Simulation summary

Task: estimate the transition-state theory on r2SCAN+rVV10 (no better than guessing on published processes) result for the initial uptake of dichlorobis(cyclopentadienyl)hafnium after the inhibitor (dimethylamino)trimethylsilane (100 Pa; a layer with a one-molecule gap in each cell wherever it stays) on pair of bare W(110) and, as its reference, amorphous SiO2 with 4.1 OH/nm² (precursor at 10 Pa) (remark: this method missed its lab check on sticking probabilities; first steps on ideal surfaces, not a film's selectivity; one patch of a glass that a learned potential made; the reference surface relaxed to a lower form; the slab has a lower form; this approach missed its lab check on selectivity; uptake on SiO2 may be too high; uptake on W(110) may be too high).
Answer: log10 of the uptake rate on W(110) over that on SiO2 (150 °C) 14.5 and log10 of the uptake rate on W(110) over that on SiO2 (250 °C) 12.6